{"compound": "SiH4(ads) → SiH3(ads) + H(ads) on Mo(321) at a Si precoverage of 5.4 nm⁻²", "system": "supercell area of 1.11 nm²", "method": "r²SCAN+rVV10//rev-vdW-DF2", "remark": "the same calculation in rev-vdW-DF2 missed its lab check on clean surfaces' barriers; an adsorbed state may be short-lived", "reverse activation barrier from the separately adsorbed products [eV]": 1.10}
{"compound": "elementary step Si2H6* → SiH3SiH2* + H* on the Ir(111) surface precovered by 2.5 Me-amd nm⁻²", "system": "1.61 nm² cell, Me-amd: N,N'-dimethylacetamidinate", "method": "optB88-vdW//rev-vdW-DF2", "remark": "the same calculation in rev-vdW-DF2 missed its lab check on clean surfaces' barriers; a bond is so stretched that an adsorbate may be little more than its pieces; the saddle is mainly another motion than the bond's breaking; further bonds break past the saddle", "reverse activation barrier from the separately adsorbed products [eV]": 2.24}
{"compound": "elementary step SiH2I2* → SiH2I* + I* on tetragonal WSi2(112) (Si termination) with CO pre-adsorbed at 9.6 per nm²", "system": "supercell area of 1.24 nm²", "method": "RPBE//rev-vdW-DF2", "remark": "the surface itself rearranges; the layer rearranges into a lower form than its reference; an adsorbed state may be short-lived; the layer has a lower arrangement that the search missed; the barrier may be too high, as the path starts above the reactants' lowest state; counts from the reactant's rearranged layer; the top may be too high, as its layer is in a higher form than the reactant's; the search may have missed a lower arrangement of the layer; may include a further rebuilding of the surface; the layer is metastable; only an estimate, as no saddle converged", "reverse activation barrier from the separately adsorbed products [eV]": 2.80}
{"compound": "the reaction Si2H6* → 2 SiH3* on Ru/Si-terminated CsCl-type RuSi(110) precovered with 14.4 Si per nm²", "system": "0.97 nm² cell", "method": "RPBE//rev-vdW-DF2", "remark": "the surface itself rearranges", "reverse activation barrier from the separately adsorbed products [eV]": 2.06, "energy of the transition state relative to the gas-phase reactant [eV]": 1.52}
{"compound": "formation of SiH2I* and I* from SiH2I2* on the Co/Si-terminated CoSi(100) slab with Co preadsorbed at an areal density of 20.5 nm⁻²", "system": "supercell area of 1.17 nm²", "method": "rev-vdW-DF2", "remark": "this method missed its lab check on clean surfaces' barriers; an adsorbed state may be short-lived; further bonds break past the saddle", "reverse activation barrier from the separately adsorbed products [eV]": 2.64}
{"compound": "reaction Si2H6* → 2 SiH3* on Ni-terminated δ-Ni2Si(100) (axes b < a < c) precovered with 2.9 CH2CHCH2 per nm²", "system": "supercell area of 1.05 nm²", "method": "r²SCAN+rVV10//rev-vdW-DF2", "remark": "the same calculation in rev-vdW-DF2 missed its lab check on clean surfaces' barriers; the layer rearranges into a higher form than its reference, and a lower one may exist; only an estimate, as no saddle converged", "reverse activation barrier from the separately adsorbed products [eV]": 1.29, "energy of the transition state relative to the gas-phase reactant [eV]": -1.46}